Calculated properties

Task: estimate the DFT (PBEsol) result for Ti5Mo3 (space group P4/mmm).
Answer: density of electronic states g(E) within roughly 0.2 eV on either side of the Fermi level 1.591 states/eV per atom

Task: estimate the DFT (PBEsol) result for the (100) surface of RhPt3 (space group I4/mmm) (5.8 Å film) (remark: doubtful).
Answer: density of electronic states g(E) within roughly 0.2 eV on either side of the Fermi level 1.873 states/eV per atom

Q: What does HSE12 give for the (010) surface of monoclinic Y2CoSi2 (space group #12) (d_slab = 6.1 Å)?
A: The density of electronic states g(E) within roughly 0.2 eV on either side of the Fermi level is 0.370 states/eV per atom, the spin polarization near the Fermi level is -24.19 % and the maximum spin magnetic moment on a single atom is 1.953 μ_B.

Q: What does DFT (PBEsol) give for the (11-20) surface of rhombohedral Y4C2Te (space group #166) (d_slab = 7.4 Å)?
A: The density of electronic states g(E) within roughly 0.2 eV on either side of the Fermi level is 0.326 states/eV per atom.

Q: What does HSE12s give for the (001) surface of cubic NiAl12 (space group #204) (d_slab = 3.7 Å)?
A: The density of electronic states g(E) within roughly 0.2 eV on either side of the Fermi level is 0.296 states/eV per atom.

Q: What does HSE12s give for the (001) surface of orthorhombic TiCoAl (space group #63) (d_slab = 4.0 Å)?
A: The density of electronic states g(E) within roughly 0.2 eV on either side of the Fermi level is 0.839 states/eV per atom.

Task: estimate the MS1 result for the (100) surface of CdSn4Te5 (space group I4/m) (19.7 Å film).
Answer: density of electronic states g(E) within roughly 0.2 eV on either side of the Fermi level 0.112 states/eV per atom

Task: estimate the HSE06 hybrid DFT result for monoclinic ordered Ta0.5Nb0.5NiAl2 (space group #8).
Answer: density of electronic states g(E) within roughly 0.2 eV on either side of the Fermi level 0.555 states/eV per atom

Q: What does r2SCAN meta-GGA give for the (101) surface of Ba8Mg (space group I4/mmm) (9.0 Å film)?
A: The density of electronic states g(E) within roughly 0.2 eV on either side of the Fermi level is 1.633 states/eV per atom.

Q: What does HSE03 give for the (11-20) surface of rhombohedral TiV2C2 (space group #166) (d_slab = 5.9 Å)?
A: The density of electronic states g(E) within roughly 0.2 eV on either side of the Fermi level is 0.384 states/eV per atom.

Q: What does DFT-LDA give for a (110) film of Cs2LiFeCl6 (about 14 Å thick, with I for the outermost Cl)?
A: The density of electronic states g(E) within roughly 0.2 eV on either side of the Fermi level is 0.676 states/eV per atom, the spin polarization near the Fermi level is -92.77 % and the maximum spin magnetic moment on a single atom is 3.759 μ_B.

Q: What does GAM give for the (110) surface of tetragonal Mg4ZrAg5 (space group #123) (d_slab = 8.9 Å) (remark: doubtful)?
A: The density of electronic states g(E) within roughly 0.2 eV on either side of the Fermi level is 0.644 states/eV per atom.

Q: What does HSE12 give for the (11-20) surface of hexagonal CaYRh4Sn2 (space group #187) (d_slab = 8.9 Å)?
A: The density of electronic states g(E) within roughly 0.2 eV on either side of the Fermi level is 0.372 states/eV per atom.

Task: estimate the r2SCAN meta-GGA result for hexagonal HfTiGe (space group #189).
Answer: density of electronic states g(E) within roughly 0.2 eV on either side of the Fermi level 0.483 states/eV per atom

Task: estimate the DFT-LDA result for the (110) surface of tetragonal ordered Zr0.8Ti0.2N (space group #87) (d_slab = 20.1 Å).
Answer: density of electronic states g(E) within roughly 0.2 eV on either side of the Fermi level 0.415 states/eV per atom

Q: What does DFT (PBEsol) give for the (311) surface of cubic Mn3Ge (space group #221) (d_slab = 6.5 Å) (remark: doubtful)?
A: The density of electronic states g(E) within roughly 0.2 eV on either side of the Fermi level is 0.862 states/eV per atom, the spin polarization near the Fermi level is 3.67 % and the maximum spin magnetic moment on a single atom is 3.087 μ_B.